Computed values

Calculations on tetragonal LiYO2 with HSE06 yield a magnetic moment of 0.0 μB per atom.

With PBE, we obtain for Ag2MnTeO6 [Imm2, No. 44] a magnetic moment of 0.0 μB per atom.

Calculations on thionyl fluoride (SOF2) [Pnma, No. 62] with r2SCAN+D4 yield a magnetic moment of 0.0 μB per atom.

Calculations on Cs3CoI5 [P63mc] with PBE yield a magnetic moment of 0.0 μB per atom.

With r2SCAN+rVV10, we obtain for bertrandite Be4Si2O7(OH)2 a magnetic moment of 0.0 μB per atom.

As measured, Fe2CoGa (L2_1, Fm-3m) has a saturation moment per atom of 1.27 μB. With r²SCAN, we obtain for inverse Heusler Fe2CoGa a magnetic moment of 1.6 μB per atom.

Calculations on Sr3Mn2O5(OH)2 [C2, No. 5] with r2SCAN+U+rVV10 yield a magnetic moment of 0.0 μB per atom.

Calculations on K2CdSiS4 [C2, No. 5] with r2SCAN+rVV10 yield a magnetic moment of 0.0 μB per atom.